WMoTe4 in Pmn2_1, no. 31, sheet, 1 layer thick / rev-vdW-DF2 / WF 4.65 eV
(010) ZrTiSi4 surface in Pmmn, no. 59, film 3.6 angstroms in thickness / PBE+rVV10L / WF 4.20 eV
TaMo4 in R-3m, (0001) surface, 4.6 Å film / SCAN / WF 3.85 eV
(101) CoPtSi4 surface in P4/mmm, no. 123, film 9.6 angstroms in thickness / DFT (PBE) / WF 4.97 eV
In2Te3 in R-3m, sheet, 2 layers / PBE+D3(BJ) / WF 5.18 eV
(11-20) PbSiGe2 surface in P3m1, no. 156, film 10.6 angstroms in thickness / DFT (LDA) / WF 4.45 eV
(110) B2 HfRu surface, film 11.4 angstroms in thickness / DFT (PBE) / WF 4.32 eV
(100) CoNi2Si6 surface in I4/mmm, no. 139, film 7.6 angstroms in thickness / DFT (PBEsol) / WF 4.96 eV